DFT results

An O atom (of a hydroxyl; neighbours Ga at 1.87 Å (which has 4 O), Zn at 2.10 Å (5 O); H at 0.985 Å; 0.98 Å from the defect) at interstitial H (charge +1; as a hydroxyl; nearest metals Ga at 2.4 Å, Ga at 2.8 Å, Ga at 2.8 Å, Zn at 2.8 Å and Ga at 2.9 Å) in In-Ga-Zn oxide (amorphous, 1:2:1 metal atomic ratio) (1 eV broadening applied, energy calibrant: measured ZnO peak) was studied in LAK with a full core hole on r²SCAN geometries (remark: not checked against measurements; a learned potential made the glass; includes a lasting rearrangement of the glass), where its O K-edge absorption cross section at the 1st of 2 peaks equals 1.17 Mb and its X-ray absorption cross-section σ at the 2nd of 2 O K-edge peaks equals 0.49 Mb.
Within r²SCAN with half a core hole, an O atom (neighbours Ga at 1.84 Å (which has 4 O), Ga at 1.88 Å (5 O), Ga at 2.07 Å (5 O)) in amorphous oxide of In and Ga in the atomic ratio 1:5 (undefected host, quenched structure no. 1, broadening width 1 eV, energies corrected to reproduce the experimental peak in ZnO) (remark: not checked against measurements; a learned potential made the glass) is found to have an O K-edge absorption cross section at the 1st of 4 peaks of 0.97 Mb, a X-ray absorption cross-section σ at the 2nd of 4 O K-edge peaks of 1.23 Mb, a photoabsorption cross-section σ at the 3rd of 4 O K-edge peaks of 0.88 Mb and a photoabsorption cross-section σ at O K-edge peak 4 of 4 of 0.54 Mb.
An O atom (neighbours In at 2.04 Å (which has 5 O), In at 2.09 Å (6 O), In at 2.12 Å (5 O)) in amorphous oxide of In and Zn in the atomic ratio 2:1 (quenched sample #3, defects: none, rearranged to lower energy, broadening: 1 eV, energy calibration: measured ZnO peak) was studied in r²SCAN with a full core hole (remark: not checked against measurements; a learned potential made the glass), where its O K-edge absorption cross section at the 1st of 3 peaks equals 1.04 Mb, its X-ray absorption cross-section σ at the 2nd of 3 O K-edge peaks equals 0.59 Mb and its photoabsorption cross-section σ at the 3rd of 3 O K-edge peaks equals 0.62 Mb.
Within r²SCAN with a full core hole, an O atom (neighbours In at 2.03 Å (which has 5 O), In at 2.15 Å (5 O), In at 2.28 Å (6 O)) in amorphous InGaZnO₄ cooled from the melt at 270 K/ps (undefected host, quenched structure no. 8, broadening width 1 eV, energies corrected to reproduce the experimental peak in ZnO) (remark: not checked against measurements; a learned potential made the glass) is found to have an O K-edge absorption cross section at the 1st of 4 peaks of 1.04 Mb, a X-ray absorption cross-section σ at the 2nd of 4 O K-edge peaks of 0.77 Mb, a photoabsorption cross-section σ at the 3rd of 4 O K-edge peaks of 0.42 Mb and a photoabsorption cross-section σ at O K-edge peak 4 of 4 of 0.52 Mb.